First-principles data

Si4O5N2 on Si(001), N vacancy (charge 0; spin moment 1 μB; 0.4 Å into the amorphous Si4O5N2 from the interface; nearest its centre are Si at 1.4 Å, Si at 1.5 Å and Si at 2.0 Å) in a stack; PBEsol on HSE06 geometries (remark: atoms' shifts narrowly missed their lab check; one small model of the interface); initial-state N 1s binding-energy shift caused by the defect (one atom 2.6 Å from the defect's centre) 0.18 eV; initial-state N 1s binding-energy shift caused by the defect (one atom 2.7 Å from the defect's centre) -0.02 eV; initial-state O 1s binding-energy shift caused by the defect (one atom 2.9 Å from the defect's centre) 0.05 eV; initial-state Si 2p binding-energy shift caused by the defect (one atom 3.1 Å from the defect's centre) 0.03 eV; initial-state O 1s binding-energy shift caused by the defect (one atom 3.2 Å from the defect's centre) 0.12 eV; initial-state Si 2p binding-energy shift caused by the defect (one atom 3.3 Å from the defect's centre) 0.18 eV
Si3N4 on the polar planes of GaN, N dangling bond (backed by two Si and one Ga) (charge +1; 1.3 Å into the amorphous Si3N4 from the interface at the Ga face (0001) of GaN; nearest its centre are N at 0.0 Å, Si at 1.7 Å and Si at 1.8 Å) in a stack; PBEsol on HSE06 geometries (remark: atoms' shifts narrowly missed their lab check; one small model of the interface; includes a wider rearrangement of the stack); initial-state N 1s binding-energy shift caused by the defect (one atom 0.0 Å from the defect's centre) -0.67 eV; initial-state Si 2p binding-energy shift caused by the defect (one atom 1.7 Å from the defect's centre) 0.72 eV; initial-state Si 2p binding-energy shift caused by the defect (one atom 1.8 Å from the defect's centre) 0.05 eV; initial-state Ga 2p binding-energy shift caused by the defect (one atom 2.0 Å from the defect's centre) -0.13 eV; initial-state N 1s binding-energy shift caused by the defect (one atom 2.5 Å from the defect's centre) 2.04 eV; initial-state N 1s binding-energy shift caused by the defect (one atom 2.7 Å from the defect's centre) 2.65 eV